Simulation summary

When the (112) surface of LaCu2Sn2 (#129) is calculated with RPBE, the energy of nitrogen adsorption with the revised Perdew–Burke–Ernzerhof (RPBE) functional is -0.11 eV.
We ran r²SCAN with independent particles and HSE06's gap on Rb4ZrTe4 (#137) (gap: HSE06, wavelength: 589, thickness: 500) and found that its polarization-dependent absorption edge shift is 0.04 eV, its absorption coefficient at 589 nm is 0.00 per μm, its photovoltaic efficiency limit for an absorber thickness of 500 nm is 3.1 %, its ε∞ (IPA) is 4.34 and its Abbe value is 6.8.